DFT results

Compound	System	Method	Remark	Piezoelectrically stiffened longitudinal sound velocity along the c axis [km s⁻¹]
wurtzite Al$_{0.75}$Sc$_{0.25}$N alloyed with Lu at 2.08% of the cation sites	relaxed lattice parameters and positions (zero stress), one Al$_{35}$Sc$_{12}$LuN$_{48}$ SQS, no configurational averaging	r²SCAN	-	9.05
wurtzite Al$_{0.67}$Sc$_{0.33}$N alloyed with In at 4.17% of the cation sites	relaxed lattice parameters and positions (zero stress), one Al$_{30}$Sc$_{16}$In$_{2}$N$_{48}$ SQS, no configurational averaging	r²SCAN	-	8.51
wurtzite-type AlN with Sc substituting 16.7% of the cations in c-axis-oriented columns	relaxed lattice, Al$_{40}$Sc$_{8}$N$_{48}$ simulation cell	r2SCAN+rVV10	-	10.09
magnesium- and silicon-codoped wurtzite GaN, with 8.33% and 8.33% of cation sites occupied, respectively	relaxed lattice parameters and positions (zero stress), one Ga$_{40}$Mg$_{4}$Si$_{4}$N$_{48}$ SQS, no configurational averaging	r2SCAN+rVV10	not checked against measurements	8.28
calcium- and tin-codoped wurtzite AlN, with 12.5% and 12.5% of cation sites occupied, respectively	relaxed lattice parameters and positions (zero stress), one Al$_{36}$Ca$_{6}$Sn$_{6}$N$_{48}$ SQS, no configurational averaging	GGA-PBEsol	-	8.71
lithium- and scandium-codoped wurtzite ZnO, with 4.17% and 4.17% of cation sites occupied, respectively	relaxed lattice parameters and positions (zero stress), one Zn$_{44}$Li$_{2}$Sc$_{2}$O$_{48}$ SQS, no configurational averaging	r2SCAN+rVV10	not checked against measurements	6.34
wurtzite Zn$_{0.67}$Mg$_{0.33}$O doped with Y (12.5% of cation sites), charge-compensated by cation vacancies (6.25% of cation sites)	relaxed lattice parameters and positions (zero stress), one Zn$_{23}$Mg$_{16}$Y$_{6}$O$_{48}$ SQS, no configurational averaging	r²SCAN	not checked against measurements	6.06
wurtzite Al$_{0.75}$Sc$_{0.25}$N alloyed with La at 8.33% of the cation sites	(0001) film, ε$_{xx}$ = ε$_{yy}$ = 0%, single SQS cell (Al$_{32}$Sc$_{12}$La$_{4}$N$_{48}$)	r²SCAN	not checked against measurements	8.45
wurtzite AlN with Ga on 4.17% of the cation sites and La on 4.17% of the cation sites	stress-free, one quasi-random Al44Ga2La2N48 cell	HSE	-	10.26
wurtzite Al$_{0.83}$Sc$_{0.17}$N alloyed with Lu at 8.33% of the cation sites	relaxed lattice parameters and positions (zero stress), one Al$_{36}$Sc$_{8}$Lu$_{4}$N$_{48}$ SQS, no configurational averaging	HSE	-	8.45
calcium- and germanium-codoped wurtzite GaN, with 16.7% and 16.7% of cation sites occupied, respectively	relaxed lattice parameters and positions (zero stress), one Ga$_{32}$Ca$_{8}$Ge$_{8}$N$_{48}$ SQS, no configurational averaging	r2SCAN+rVV10	not checked against measurements	7.30
w-AlN	film orientation (0001), biaxial strain ε = -3%	LDA	not checked against measurements	11.73
wurtzite Al$_{0.83}$Sc$_{0.17}$N alloyed with Gd at 12.5% of the cation sites	relaxed lattice parameters and positions (zero stress), one Al$_{34}$Sc$_{8}$Gd$_{6}$N$_{48}$ SQS, no configurational averaging	HSE	-	8.07
wurtzite Al0.75Sc0.25N with Lu on 4.17% of the cation sites	stress-free, one quasi-random Al34Sc12Lu2N48 cell	r2SCAN+rVV10	-	8.73
calcium- and hafnium-codoped wurtzite GaN, with 16.7% and 16.7% of cation sites occupied, respectively	(0001) film, ε$_{xx}$ = ε$_{yy}$ = +2%, single SQS cell (Ga$_{32}$Ca$_{8}$Hf$_{8}$N$_{48}$)	LDA	not checked against measurements	5.88
wurtzite Al$_{0.67}$Sc$_{0.33}$N alloyed with Lu at 4.17% of the cation sites	relaxed lattice parameters and positions (zero stress), one Al$_{30}$Sc$_{16}$Lu$_{2}$N$_{48}$ SQS, no configurational averaging	r2SCAN+rVV10	-	8.20
wurtzite AlN alloyed with Sc at 33.3% of the cation sites	(0001) film, ε$_{xx}$ = ε$_{yy}$ = -1%, single SQS cell (Al$_{32}$Sc$_{16}$N$_{48}$)	GGA-PBEsol	not checked against measurements	8.69
wurtzite AlN with Mg on 12.5% of the cation sites and Hf on 12.5% of the cation sites	stress-free, one quasi-random Al36Mg6Hf6N48 cell	r2SCAN+rVV10	-	8.25
wurtzite Al0.75Sc0.25N with Hf on 2.08% of the cation sites and C on 2.08% of the anion sites	stress-free, one quasi-random Al35Sc12HfCN47 cell	r2SCAN+rVV10	-	8.97
lithium- and tantalum-codoped wurtzite GaN, with 12.5% and 12.5% of cation sites occupied, respectively	relaxed lattice parameters and positions (zero stress), one Ga$_{36}$Li$_{6}$Ta$_{6}$N$_{48}$ SQS, no configurational averaging	r²SCAN	not checked against measurements	5.87
boron- and yttrium-codoped wurtzite AlN, with 8.33% and 8.33% of cation sites occupied, respectively	relaxed lattice parameters and positions (zero stress), one Al$_{40}$B$_{4}$Y$_{4}$N$_{48}$ SQS, no configurational averaging	GGA-PBEsol	-	9.79
wurtzite Al0.67Sc0.33N with Be on 12.5% of the cation sites and compensating vacancies on 4.17% of the N sites	stress-free, one quasi-random Al26Sc16Be6N46 cell	r²SCAN	-	8.48
wurtzite AlN alloyed with Cr at 4.17% of the cation sites	relaxed lattice parameters and positions (zero stress), one Al$_{46}$Cr$_{2}$N$_{48}$ SQS, no configurational averaging	r2SCAN+rVV10	-	10.79
wurtzite AlN alloyed with In at 33.3% of the cation sites	(0001) film, ε$_{xx}$ = ε$_{yy}$ = -2%, single SQS cell (Al$_{32}$In$_{16}$N$_{48}$)	r²SCAN	not checked against measurements	8.77